Simulation summary

[SCAN] ZrTiSi (I4/mmm): density of states within about 0.2 eV of the Fermi energy = 0.917 states/eV per atom
[LAK] VPt (P4/mmm), +2% (001) biaxial strain, out-of-plane dimension fixed: density of states within about 0.2 eV of the Fermi energy = 0.721 states/eV per atom, ⟨vF⟩ = 4.267 10⁵ m/s, strain energy = 18.00 meV per atom, mean biaxial stress (tension positive) = 10.16 GPa
[r²SCAN+rVV10] Hf2ZrSeTe5 (P3m1), at 8 GPa: density of states within about 0.2 eV of the Fermi energy = 0.253 states/eV per atom
[PBEsol] VNb2CN2 (Amm2): density of states within about 0.2 eV of the Fermi energy = 0.491 states/eV per atom, arithmetic mean of the Voigt and Reuss shear moduli = 197.4 GPa, VRH Young's modulus = 490.7 GPa, unscreened plasma energy averaged over polarisation directions = 3.304 eV, direction-averaged ρλ = 14.33 10⁻¹⁶ Ω m², Poisson's ratio νH in the Hill approximation = 0.243
[HSE06] SrNiSi (P4/nmm): density of states within about 0.2 eV of the Fermi energy = 0.513 states/eV per atom
[rev-vdW-DF2] HfMoSn (I4/mmm): density of states within about 0.2 eV of the Fermi energy = 0.762 states/eV per atom
[HISS+SOC] Ba2HfTiRh2As4 (C222), using the Ba2HfTiRh2P4 cell parameters: density of states within about 0.2 eV of the Fermi energy = 0.294 states/eV per atom
[PBEsol] ScNiGa5 (P4/mmm): density of states within about 0.2 eV of the Fermi energy = 0.355 states/eV per atom
[HSEsol] BaPtZn2Ga (I4mm): density of states within about 0.2 eV of the Fermi energy = 0.362 states/eV per atom
[HSE06] NiAuAl2 (P3m1): density of states within about 0.2 eV of the Fermi energy = 0.307 states/eV per atom, ⟨vF⟩ = 8.596 10⁵ m/s, arithmetic mean of the Voigt and Reuss shear moduli = 32.50 GPa, VRH Young's modulus = 89.38 GPa, stiffness matrix element C11 = 144.8 GPa, stiffness matrix element C12 = 97.00 GPa
[vdW-DF] SrIrZn (P-6m2): density of states within about 0.2 eV of the Fermi energy = 0.377 states/eV per atom, ⟨vF⟩ = 6.096 10⁵ m/s
[PBEsol] MgZr2Rh (P4mm), [110] axis strained uniaxially by +1%: density of states within about 0.2 eV of the Fermi energy = 0.492 states/eV per atom, ⟨vF⟩ = 4.035 10⁵ m/s, strain energy = 0.750 meV per atom, stress along the uniaxial loading direction (positive for tension) = 1.290 GPa